Simulation summary

## Gd₄Te₇ [P4̄m2]
r²SCAN+rVV10 results
atomic volume: 30.6 Å³ per atom

## Al₄GeO₈ [C2/m]
PBE0 results
atomic volume: 9.9 Å³ per atom